First-principles data

With PBEsol ΔSCF on r2SCAN+rVV10 geometries, we obtain for a surface Sn atom (bonded to 6 O, and to Zn of the adsorbate; 2.1 Å below the adsorbate-free surface's top heavy atom) beside the adsorbed product of the step O-H* + O-ZnEt* → (O)2Zn* + C2H6 (earlier: ZnEt2 binds at O-H and loses Et as C2H6) on hydroxylated rutile SnO2(110) with terminal OH groups at 4.7 per nm² and bridging OH groups at 4.7 per nm² (coverage 0.78 per nm²) (remark: its lab check passed, but had no case like this; its calibration, in a metal, may not carry over; the product may have lower forms) an E_B(Sn 3d5/2) (adsorbate-free surface E_vac = 0, calibrated to one experimental line) of 491.63 eV. Calculations on a Sn atom (in C8H25N4Sn; bonded to 4 N, and to 2 O of the surface) of reacted Sn(NMe2)4 (turned into C8H25N4Sn (with H from the slab, on Hf and O)) on (001)-oriented monoclinic HfO2 after surface hydroxylation (7.6 × 10¹⁴ OH/cm² in bridging sites) (coverage 0.95 per nm²) with HSE06 ΔSCF on r2SCAN+rVV10 geometries (remark: its lab check passed, but had no case like this; its calibration, in a metal, may not carry over; other products may be lower) yield an E_B(Sn 3d5/2) (adsorbate-free surface E_vac = 0, calibrated to one experimental line) of 491.80 eV. With r2SCAN ΔSCF on r2SCAN+rVV10 geometries, we obtain for a Sn atom (in C6H18N3Sn; bonded to 3 N, and to 2 O of the surface) of the adsorbed product of the step Sn(NMe2)4 → Sn(NMe2)3* + NMe2* on unfunctionalized (10-10) face of ZnO in the wurtzite structure (coverage 0.75 per nm²) (remark: its lab check passed, but had no case like this; its calibration, in a metal, may not carry over; the product may have lower forms) an E_B(Sn 3d5/2) (adsorbate-free surface E_vac = 0, calibrated to one experimental line) of 492.11 eV.